Computed values

Boltzmann equation in PET-MAD, on a structure that the potential relaxed and DFT didn't run on TiGe3O8 in Cmmm, temperature: 300 finished: orientationally averaged κph at room temperature from the BTE with MLIP force constants = 25.35 W/m·K, highest principal lattice thermal conductivity at room temperature from the Peierls–Boltzmann equation with a machine-learned force field = 31.60 W/m·K, phonon thermal conductivity κph in the direction where it is lowest, from the Boltzmann equation with an ML potential at room temperature = 21.56 W/m·K, MLIP-based Boltzmann-transport lattice thermal conductivity anisotropy (highest/lowest direction) at room temperature = 1.47, average isotopically pure lattice thermal conductivity at room temperature (BTE, machine-learning potential) = 26.12 W/m·K, average fractional linewidth Γ/ω at room temperature from the phonon BTE with an ML potential = 1.31 %